Compound  Symmetry  Case  Method  Result
ThIr3B2(11-21) surface  P6/mmm, no. 191  -  GGA-PBE  surface energy σ 1.82 J m⁻²
NiPtGe  Pnma  (100) surface, no spin  r²SCAN  work function φ 4.95 eV
K4NaAlO4  Pban, no. 50  -  r²SCAN  enthalpy of formation -1.90 eV per atom
PaIr2Si2  I4/mmm, no. 139  -  r²SCAN  enthalpy of formation -1.03 eV per atom